DFT results

HSE06 on r2SCAN+rVV10 geometries gives a 5-layer stack of BN in Ab Bc Ca Ac Ca stacking (sites lettered from the bottom, anions in capitals) (remark: not checked against measurements) a computed E_gap of 5.35 eV.
r2SCAN gives the N dopant at the O site of amorphous In-Zn-O with cation ratio In:Zn = 1:5 (charge -1, as a nitride ion, with N bonded to Zn at 1.87 Å, Zn at 1.87 Å, Zn at 1.88 Å, In at 2.19 Å) (remark: a learned potential made the glass) a highest harmonic vibrational frequency of the defect atoms (host fixed) of 700 cm-1 and a net atomic charge of that N from Bader analysis of -1.50 e.
harmonic transition-state theory on rev-vdW-DF2 gives O* + HF* → F* + OH* on Co(0001) (remark: this method missed its lab check on barriers) a log10(k_rev/s⁻¹) at 300 °C, per site at unit coverages of 10.0.
r2SCAN+rVV10//rev-vdW-DF2 predicts that the reaction Al(Me-amd)(C2H5)* → Al(Me-amd)* + C2H5* on Al-terminated RuAl(100) (Me-amd: N,N'-dimethylacetamidinate) (remark: this method puts whole depositions too far uphill) has a ΔE_rxn (species adsorbed separately) of 0.48 eV.
r2SCAN + transition-state theory predicts that H interstitial in amorphous Ga-Zn-O (Ga:Zn = 2:1) (sample #4, 168 atoms) (remark: a learned potential made the glass; the activation energy is too high, to judge by measurements) has a log10 D (cm²/s) at 100 °C, EF at the CBM, with trapping in charge state -1 of -18.9, a log10 D (cm²/s) at 200 °C, EF at the CBM, with trapping in charge state -1 of -15.0, a log10 D (cm²/s) at 300 °C, EF at the CBM, with trapping in charge state -1 of -12.5 and a log10 D (cm²/s) at 400 °C, EF at the CBM, with trapping in charge state -1 of -10.7.
LAK + Boltzmann transport gives Ti-terminated L10 TiAl(110) with a flat, clean surface (1×1 surface unit cell) (remark: the same calculation in r2SCAN missed its lab check on pure metals; a lower electronic state was found but not used) a 1 - p (0 for a specular surface) of 0.075, a Δρ·d per surface, thick-film limit, averaged over current directions of 1.24 μΩ cm nm, a (ρ_film − ρ0)·t/2 for a thick film with two identical surfaces, j ∥ [1-10] of 1.46 μΩ cm nm, a (ρ_film − ρ0)·t/2 for a thick film with two identical surfaces, j ∥ [001] of 1.01 μΩ cm nm, a fraction of drift momentum lost in electron scattering, 1 - p, before relaxation (0 if specular) of 0.088 and a slope of film resistivity versus inverse thickness per surface, thick-film limit, if surface scattering were fully diffuse of 16.39 μΩ cm nm.
LDA gives anatase TiO2 ((001) film clamped to the lattice of CaRuO3, space group I41/amd, the ideal anatase cell's axes a ≤ b, single domain at 0 K and fixed strain) (remark: the same calculation in r2SCAN+rVV10 missed its lab check) an average static permittivity ⟨εs⟩ of 51.5, a static dielectric constant εs normal to the film plane of 27.2, a static dielectric constant along a of 63.7, a static relative permittivity along the b axis of 63.7 and a c-axis static κ of 27.2.
ωB97M-V/SMD//B3LYP-D4 predicts that the aqueous oxidation of the Si-H bond of Si(SiH3)3-H (a cluster model of silicon) by ClO⁻ (3 further explicit waters, etchant at 1 mol/L, multistep oxidation) (remark: this method missed its lab check; the change with temperature is unreliable) has a free energy of activation ΔG_act (80 °C, max. rise from reactants or any prior minimum) of 108.0 kJ mol⁻¹ and a common logarithm of the transition-state theory (TST) rate per bond per second in 1 molar etchant at 80 °C of -3.1.
B3LYP-D4/C-PCM gives the SiGe model cluster SiH(GeH3)F-GeH3 at the first transition state of its silicon–germanium bond cleavage by HF in aqueous medium (3 further explicit waters, etchant at 1 mol/L, associative path; at this point: Si-F forms and H transfer) a Si–Ge_LG distance (LG: leaving group) of 2.392 Å, an imaginary frequency magnitude of 155 cm-1, a Si···F distance for the bond being formed of 2.351 Å and a forming bond–leaving group bond angle of 84 degrees.
HSE06 gives a Si atom (bonded to 1 H at 1.47 Å and 3 O at 1.61 to 1.64 Å; bonded to the added H; 3.4 Å into the amorphous SiO2 from the interface) at an O vacancy with added H (charge +1; 2.8 Å into the amorphous SiO2 from the interface) in a stack of SiO2 on InGaZnO4 (both amorphous, model 2) (remark: one small model of the interface; atoms move off their sites) a net charge on Si from ground-state IAO population analysis of 1.56 e.
r2SCAN+rVV10 gives H2S(ads) on clean Ni(111) (molecular adsorbate, areal density 1.20 nm⁻²) (remark: at best metastable, as a reacted form is lower in r2SCAN+rVV10) an E_def(surface) of 0.11 eV, an adsorbate distortion energy of 0.02 eV, an interaction energy between the deformed adsorbate and the deformed surface of -1.02 eV, an E_ads,nl (nonlocal dispersion part of the adsorption energy) of -0.24 eV, an adsorption-induced change in zero-point energy of 0.07 eV and a highest harmonic wavenumber of the adsorbate of 2468 cm-1.
r2SCAN predicts that an In atom (bonded to 6 O; 2.47 Å from the defect) at interstitial H (charge -1; as a hydroxyl; nearest metals In at 2.5 Å, In at 2.6 Å, In at 2.6 Å, Ga at 2.9 Å and In at 3.0 Å) in amorphous indium gallium zinc oxide with an atomic ratio of In:Ga:Zn = 1:2:1 (remark: not checked against measurements; a learned potential made the glass; it may ionize in a larger cell; metals trap two of the electrons, and in HSE06 such forms are almost never as stable as charge +1; includes a lasting rearrangement of the glass; without the cell's charged background, about 0.2 eV higher per unit of positive charge; with the core hole its sign may differ) has an In 1s binding energy shift in the initial-state approximation, relative to the In mean in the pristine film of -0.21 eV and an initial-state In 1s core-level shift (CLS) from the same atom's binding energy in the pristine structure of -0.04 eV.